{"formula": "La6RuSb2", "sg": "P-62m", "xc": "r2SCAN+rVV10", "⟨V_Bader⟩(La) [Å^3]": 27.7, "⟨V_Bader⟩(Ru) [Å^3]": 31.1, "⟨V_Bader⟩(Sb) [Å^3]": 40.0}
{"formula": "Hf3In3Ir2", "sg": "#189", "xc": "r2SCAN", "N(E_F) including spin-orbit coupling [per eV per atom]": 0.29}